First-principles data

- cubic perovskite caesium lead chloride: PET-OMat-S (machine-learned potential) energy of formation -1.7 eV per atom
- HgAlGaS4 (space group I-4), 1 + 1 superlattice: MACE-MPA-0 (machine-learned potential) energy of formation -0.7 eV per atom
- ZrSnSe2S2 (space group P2/m, No. 10), 2/2 superlattice: LDA energy of formation -1.0 eV per atom
- CrMoN2 (space group P63/mmc, No. 194): SevenNet-0 (machine-learned potential) energy of formation -0.4 eV per atom
- MgGeAsP (space group I212121, No. 24), 1/1 superlattice: r²SCAN energy of formation -0.4 eV per atom
- CsK3Hg4Sb4 (space group P2/m, No. 10): PET-MAD-S 1.6+D3(BJ) (machine-learned potential) energy of formation -0.5 eV per atom
- Pt2SeSTe2 (space group P3m1, No. 156), 1/1 superlattice: rSCAN (remark: doubtful: it includes the strain energy of another functional's geometry) energy of formation -0.4 eV per atom
- TiMoSe4 (space group P-6m2, No. 187): optB88-vdW (remark: doubtful: it includes the strain energy of another functional's geometry) energy of formation -0.8 eV per atom
- wurtzite gallium(III) antimonide: AM05 (remark: doubtful: it includes the strain energy of another functional's geometry) energy of formation -0.1 eV per atom [experiment: GaSb (F-43m): formation enthalpy -9.9 kcal/mol (298 K)]
- tantalum(III) nitride (space group I41md, No. 109): PBE energy of formation -1.1 eV per atom [experiment: TaN (phase not stated): formation enthalpy -58.2 kcal/mol, or -1.26 eV/atom (298 K)]
- WMoSe2S2 (space group P-6m2), 2 + 2 superlattice: SCAN (remark: doubtful: it includes the strain energy of another functional's geometry) energy of formation -0.7 eV per atom
- PbCdSeS (space group R3m, No. 160): r²SCAN energy of formation -0.7 eV per atom
- NbSbTe8 (space group P422, No. 89), 1/1 superlattice: rSCAN (remark: doubtful: it includes the strain energy of another functional's geometry) energy of formation -0.1 eV per atom
- Ti4Ta2AlCrC4 (space group P-6m2, No. 187), 1/1 superlattice: PBEsol energy of formation -0.6 eV per atom
- KLaTi2O6 (space group Pmm2): PBE (remark: doubtful: it includes the strain energy of another functional's geometry) energy of formation -3.0 eV per atom
- MnFeCo2Pt2Ni2 (space group Pmmm, No. 47), 1/1 superlattice: BLYP energy of formation -0.2 eV per atom
- LiAl3 (space group I4/mmm, No. 139): PBEsol energy of formation -0.1 eV per atom
- CoPtPdNi (space group Pmmm, No. 47): PET-OMat-S (machine-learned potential) energy of formation 0.0 eV per atom
- NbVW2Ge4Si4 (space group Pmma, No. 51), 2/2 superlattice: PBEsol (remark: doubtful: it includes the strain energy of another functional's geometry) energy of formation -0.3 eV per atom
- Ta2NbC3 (space group P-62m, No. 189): PET-OMat-S (machine-learned potential) energy of formation -0.2 eV per atom
- YAlGe (space group Cmcm): LDA energy of formation -0.7 eV per atom
- NbMoSe2S2 (space group P-6m2, No. 187), 2/2 superlattice: PBE+D2 (remark: doubtful: it includes the strain energy of another functional's geometry) energy of formation -0.9 eV per atom
- ordered Cd0.25Mg0.75Se (space group Cm, No. 8): PBEsol energy of formation -1.1 eV per atom
- CuPt-ordered Ga2AsSb (space group R3m): LDA energy of formation -0.2 eV per atom